Computed values

## Fe$_6$Pt$_3$PdNi$_2$ intermetallic (No. 123)
PBEsol results
N(E) within ~0.4 eV of E$_F$: 0.808 states/eV per atom
spin polarization near E$_F$: -44.20 %
polycrystalline shear modulus in the Voigt-Reuss-Hill approximation: 108.7 GPa
VRH-averaged elastic modulus E: 279.9 GPa
C$_{11}$: 425.5 GPa
C$_{12}$: 81.61 GPa

## ZnAg$_2$AsS$_4$ (No. 82), $\mathrm{Ag_{As}}^{0}$, 32-atom cell
HSE12s results
N(E) within ~0.4 eV of E$_F$: 0.161 states/eV per atom

## magnesium ruthenium boride MgRu$_2$B$_2$ (No. 127)
LDA results
N(E) within ~0.4 eV of E$_F$: 0.418 states/eV per atom

## IrPtGeSi$_3$ (No. 8)
r2SCAN results
N(E) within ~0.4 eV of E$_F$: 0.207 states/eV per atom

## LaRh$_6$Sn$_4$ intermetallic (No. 187)
HSEsol results
N(E) within ~0.4 eV of E$_F$: 0.329 states/eV per atom

## lanthanum nickel oxide La$_4$Ni$_3$O$_8$ (No. 139), $\mathrm{Li_{Ni}}$ (site 1 of 2), 1 in 6
r2SCAN results
N(E) within ~0.4 eV of E$_F$: 0.073 states/eV per atom
spin polarization near E$_F$: 40.18 %
net spin magnetic moment per cell: 3 Bohr magnetons
maximum site-projected spin moment: 0.820 Bohr magnetons

## Cr$_3$Rh$_4$ intermetallic (No. 12)
HISS results
N(E) within ~0.4 eV of E$_F$: 0.691 states/eV per atom

## zirconium tantalum aluminum carbide Zr$_3$Ta$_2$AlC$_2$ (No. 156), $\mathrm{V_{Ta}}^{0}$ (site 1 of 2), 32-atom cell
PBEsol results
N(E) within ~0.4 eV of E$_F$: 0.593 states/eV per atom

## LaPtNi$_2$ intermetallic (No. 12)
PBEsol results
remark: doubtful: it relaxed to a cell whose proportions differ from the given one's by over 8%
N(E) within ~0.4 eV of E$_F$: 0.845 states/eV per atom

## Fe$_4$PtPd$_2$Ni$_3$ intermetallic (No. 99), $\mathrm{Co_{Fe}}$ (site 4 of 4), 25% Co
HSE06 results
N(E) within ~0.4 eV of E$_F$: 0.475 states/eV per atom
spin polarization near E$_F$: -53.06 %
net spin magnetic moment per cell: 14.7 Bohr magnetons
maximum site-projected spin moment: 3.363 Bohr magnetons

## HfTi2B4 (Immm), V substituting for Ti, 1 in 10
HSE06 results
N(E) within ~0.4 eV of E$_F$: 0.216 states/eV per atom

## La4Zn3Si5 (P-6m2), In substituting for Zn (site 2 of 2), 1 in 9
PBEsol results
N(E) within ~0.4 eV of E$_F$: 0.439 states/eV per atom